First-principles data

When ordered CdSe0.5Te0.5 (#156) (at 2 gigapascals) is calculated with DFT (LDA), the unit cell dimension a is 4.343 Å, the unit cell dimension c is 7.126 Å, the crystallographic density D_x is 6.154 g/cc, the avg. NN distance r_NN is 2.623 Å, the shortest bond length from Te to its first coordination sphere is 2.716 Å and the largest Te–ligand distance in the first coordination shell is 2.750 Å.